According to PET-OMat-S (machine-learned potential), Y2OsPt3Si4 (yttrium osmium platinum silicide) (P-4m2) ((001)-plane biaxial strain: -2.4%) has a strain energy per atom of 13.30 meV atom⁻¹ and a mean in-plane stress σ∥ (positive = tensile) of -5.361 GPa.

According to DFT (r2SCAN), In2BiS4 (indium bismuth sulfide) (Imma) ([010] axis strained uniaxially by +3%) has a strain energy per atom of 1.747 meV atom⁻¹ and an applied uniaxial stress (σ > 0 for tension) of 0.671 GPa.